orthorhombic CuAl5 in Cmmm, cobalt substitutional on copper, site fraction 1/6
functional: DFT (PBE)
electronic DOS in a window of about ±0.4 eV centered on the Fermi energy: 0.379 states/eV per atom

monoclinic Be4CuAl in Cm, -4.5% biaxial strain in the (110) plane
functional: PW91
electronic DOS in a window of about ±0.4 eV centered on the Fermi energy: 0.149 states/eV per atom

rhombohedral Pt in R-3m, neutral vacancy, 27-atom simulation cell, +2.4% equibiaxial strain parallel to (111)
functional: DFT-LDA
electronic DOS in a window of about ±0.4 eV centered on the Fermi energy: 1.429 states/eV per atom

Ti2PBr in P-6m2, under +2% of biaxial strain in the (0001) plane (on the ordered crystal's own axes)
functional: WC
electronic DOS in a window of about ±0.4 eV centered on the Fermi energy: 0.882 states/eV per atom

trigonal Hf2TiCN2 in P3m1, neutral vacant hafnium site (next to 6 N), simulation box of 24 atoms
functional: DFT (PBEsol)
electronic DOS in a window of about ±0.4 eV centered on the Fermi energy: 0.195 states/eV per atom

trigonal ordered Si0.5Sn0.5 in P3m1, arsenic substitutional on tin (site 4 of 6), site fraction 1/18
functional: DFT (PBEsol)
remark: doubtful
electronic DOS in a window of about ±0.4 eV centered on the Fermi energy: 0.192 states/eV per atom

B2 RuAl in Pm-3m, V substituting for Al, 1 in 16
functional: r2SCAN+rVV10
electronic DOS in a window of about ±0.4 eV centered on the Fermi energy: 0.657 states/eV per atom

trigonal Cd3Se2Te in P-3m1, bromine substitutional on tellurium, site fraction 1/4
functional: DFT (PBE)
electronic DOS in a window of about ±0.4 eV centered on the Fermi energy: 0.147 states/eV per atom

monoclinic Mn2P2As3BrCl2 in Cm
functional: r2SCAN+rVV10
electronic DOS in a window of about ±0.4 eV centered on the Fermi energy: 0.149 states/eV per atom
spin polarization near E_F: 33.28 %
maximum local spin moment: 4.223 μB

fluorite-type CoSi2 in Fm-3m, Pt substituting for Co, 1 in 8
functional: vdW-DF-cx
electronic DOS in a window of about ±0.4 eV centered on the Fermi energy: 0.321 states/eV per atom

cubic Laves phase Au2Bi, neutral vacant gold site, simulation box of 24 atoms
functional: DFT (PBE)
electronic DOS in a window of about ±0.4 eV centered on the Fermi energy: 0.289 states/eV per atom

monoclinic ordered Na0.5Li0.5Ag3 in C2/m, neutral silver-on-sodium antisite, simulation box of 32 atoms
functional: DFT (PBEsol)
electronic DOS in a window of about ±0.4 eV centered on the Fermi energy: 0.277 states/eV per atom